DFT results

Task: estimate the PET-MAD-S 1.6+D3(BJ) (machine-learned potential) result for C14H4F6N4 in P-1.
Answer: formation energy -0.49 eV/atom